At the DFT (PBEsol) level, DyLi₂Pb [Fm3̄m] (remark: doubtful) shows a density of states within about 0.2 eV of the Fermi level of 1.957 states/eV per atom.